First-principles data

[binary-encounter-Bethe (BEB) theory on G0W0 levels//ωB97X-D3(BJ)] gaseous Pd(allyl)2, name: bis(allyl)palladium (remark: not checked against measurements): maximum total EI cross section = 23.9 Å², position of the maximum in the electron ionisation cross-section = 72 eV
[r²SCAN+rVV10] Pb adatom on free-standing 1L 1H-MoSe₂ with a MoSe6 nanopore (one Mo and all six Se bonded to it absent) (remark: this method missed its lab check; the empty opening is metastable): energy change from an adatom on the pristine sheet to the most stable site = -5.20 eV